Within PBE+D3(BJ), monoclinic Hf3ZrSe3STe4 (Cm) (uniaxial strain ∥ [010]: +0.8%) is found to have a largest S–ligand distance in the first coordination shell of 2.555 Å and a mean transverse strain ε_trans of -0.155 %.
Within r2SCAN+D3(BJ), monoclinic VMo3Te2S6 (Pm) (uniaxial strain ∥ [100]: +1.6%) is found to have a largest S–ligand distance in the first coordination shell of 2.586 Å and a mean transverse strain ε_trans of -0.477 %.
monoclinic ordered PbS0.5Te0.5 (C2/m) (uniaxial strain ∥ [001]: -1.5%) was studied in GGA-PBEsol, where its largest S–ligand distance in the first coordination shell equals 3.098 Å and its mean transverse strain ε_trans equals 0.494 %.
orthorhombic Zn3SSe2 (Cmc2_1) was studied in r²SCAN, where its largest S–ligand distance in the first coordination shell equals 2.345 Å.
Within PBE+D3(BJ), W3ReS2Se6 (Pm) (+1% biaxial strain in the (001) plane) is found to have a largest S–ligand distance in the first coordination shell of 2.426 Å and an εzz (z normal to the (001) plane) of -0.491 %.
monoclinic ordered MnS0.5Se0.5 (C2/m) (uniaxial strain ∥ [001]: -0.8%) was studied in GGA-PBEsol, where its largest S–ligand distance in the first coordination shell equals 2.535 Å and its mean transverse strain ε_trans equals 0.221 %.
Within r²SCAN, monoclinic ordered PbS0.5Se0.5 (C2/m) (+1% biaxial strain parallel to (001)) is found to have a largest S–ligand distance in the first coordination shell of 3.030 Å and an εzz (z normal to the (001) plane) of -0.730 %.
Within GGA-PBEsol, orthorhombic Li12Mn4SO11 (Amm2) (+1% biaxial strain parallel to (010)) (remark: not the ground state) is found to have a largest S–ligand distance in the first coordination shell of 2.218 Å and an εzz (z normal to the (010) plane) of -0.437 %.
Cd7SSe2Te4 (Cm) (-1.6% biaxial strain in the (001) plane) was studied in GGA-PBE, where its largest S–ligand distance in the first coordination shell equals 2.632 Å and its εzz (z normal to the (001) plane) equals 2.075 %.
triclinic KMoS2 (P-1) (uniaxial strain ∥ [100]: +1%) was studied in GGA-PBEsol, where its largest S–ligand distance in the first coordination shell equals 2.596 Å and its mean transverse strain ε_trans equals -0.237 %.
Within PBE+D3(BJ), monoclinic nickel hexathiohypodiphosphate (C2/m) (uniaxial strain ∥ [010]: +2.4%) (remark: not the ground state) is found to have a largest S–ligand distance in the first coordination shell of 2.056 Å and a mean transverse strain ε_trans of -0.529 %.
Within PBE+D3(BJ), orthorhombic TaWMo2S8 (Pmm2) (uniaxial strain ∥ [100]: +2.4%) is found to have a largest S–ligand distance in the first coordination shell of 2.447 Å and a mean transverse strain ε_trans of -0.415 %.
Within GGA-PBEsol, monoclinic ordered Cd0.5Zn0.5S (Cm) (uniaxial strain ∥ [001]: +0.5%) is found to have a largest S–ligand distance in the first coordination shell of 2.517 Å and a mean transverse strain ε_trans of -0.173 %.
Within PBE+D3(BJ), MoW3S6Se2 (Cm) (-0.8% uniaxial strain along [001]) is found to have a largest S–ligand distance in the first coordination shell of 2.414 Å and a mean transverse strain ε_trans of 0.137 %.
Within rVV10, orthorhombic ordered GeS0.5Se0.5 (Pmn2_1) (at 4.5 GPa) is found to have a largest S–ligand distance in the first coordination shell of 2.499 Å and a relative volume change of -10.60 %.
Within GGA-PBE, orthorhombic TiSO5 (Pnma) (-0.8% biaxial strain parallel to (100)) is found to have a largest S–ligand distance in the first coordination shell of 1.486 Å and an εzz (z normal to the (100) plane) of 0.548 %.
Within GGA-PBE, orthorhombic Sr2ZnS3 (Pnma) (+1.2% biaxial strain parallel to (001)) is found to have a largest S–ligand distance in the first coordination shell of 2.440 Å and an εzz (z normal to the (001) plane) of -0.905 %.
Within r2SCAN+D3(BJ), orthorhombic TaMo2ReS8 (Pmm2) is found to have a largest S–ligand distance in the first coordination shell of 2.436 Å.
monoclinic GeSn3S5Se3 (Pm) (+0.8% biaxial strain parallel to (001)) was studied in PBE+D3(BJ), where its largest S–ligand distance in the first coordination shell equals 2.619 Å and its εzz (z normal to the (001) plane) equals -0.806 %.
Within PBE+D3(BJ), orthorhombic ordered WS1.5Te0.5 (Imm2) (+1.6% biaxial strain parallel to (010)) is found to have a largest S–ligand distance in the first coordination shell of 2.437 Å and an εzz (z normal to the (010) plane) of -0.585 %.
Within GGA-PBEsol, monoclinic In2S2Se (Cc) (-1.5% biaxial strain parallel to (001)) is found to have a largest S–ligand distance in the first coordination shell of 2.778 Å and an εzz (z normal to the (001) plane) of 1.473 %.
ZrPtS4 (P2/m) (-2% biaxial strain in the (100) plane) was studied in PBE+D3(BJ), where its largest S–ligand distance in the first coordination shell equals 2.538 Å and its εzz (z normal to the (100) plane) equals 1.642 %.
Within rVV10, monoclinic SbNiS3 (C2/m) (at 3 GPa) is found to have a largest S–ligand distance in the first coordination shell of 2.557 Å and a relative volume change of -4.366 %.
Within GGA-PBEsol, orthorhombic ordered SnS0.75Se0.25 (Cmmm) (+0.75% biaxial strain parallel to (001)) is found to have a largest S–ligand distance in the first coordination shell of 2.920 Å and an εzz (z normal to the (001) plane) of -0.573 %.
trigonal copper thiogallate (P3m1) ((0001) in-plane biaxial strain of +2%, no out-of-plane cell relaxation) was studied in GGA-PBEsol, where its largest S–ligand distance in the first coordination shell equals 2.429 Å.
Within GGA-PBE, tetragonal Cu2GaAlS4 (I-4) (+2.25% biaxial strain parallel to (001)) (remark: doubtful) is found to have a largest S–ligand distance in the first coordination shell of 2.347 Å.
orthorhombic ordered InTe0.5S0.5 (Fmmm) (uniaxial strain ∥ [001]: -0.8%) was studied in r²SCAN, where its largest S–ligand distance in the first coordination shell equals 2.504 Å and its mean transverse strain ε_trans equals 0.196 %.
monoclinic Mg5ZnS6 (C2/m) (uniaxial strain ∥ [100]: -2%) was studied in r²SCAN, where its largest S–ligand distance in the first coordination shell equals 2.606 Å and its mean transverse strain ε_trans equals 0.438 %.
monoclinic W2Mo2S7Se (Cm) (-1.2% biaxial strain parallel to (100)) was studied in PBE+D3(BJ), where its largest S–ligand distance in the first coordination shell equals 2.404 Å and its εzz (z normal to the (100) plane) equals 0.427 %.
monoclinic La4O3S3 (P2/m) (at 1.5 GPa) was studied in GGA-PBEsol, where its largest S–ligand distance in the first coordination shell equals 2.969 Å and its relative volume change equals -2.024 %.
Sr2Pb2O3S (Fmm2) (-1.6% biaxial strain in the (001) plane) was studied in rev-vdW-DF2, where its largest S–ligand distance in the first coordination shell equals 2.884 Å and its εzz (z normal to the (001) plane) equals 2.851 %.
monoclinic TaW3S2Se6 (Pm) (uniaxial strain ∥ [001]: +1.5%) was studied in PBE+D3(BJ), where its largest S–ligand distance in the first coordination shell equals 2.427 Å and its mean transverse strain ε_trans equals -0.058 %.